Crystal	System	Theory	Remark	H binding energy relative to interstitial H 5.5 Å into a-La₂O₃, positive if bound, E_F at the CBM of a-La₂O₃ [eV]
near-interfacial V_O defect with one H atom added, a-La₂O₃ on a-SiO₂	d_int = 6.1 Å (in a-La₂O₃, from interface #1)	HSE	one site in one model; includes a wider rearrangement of the stack; not checked against measurements	-1.93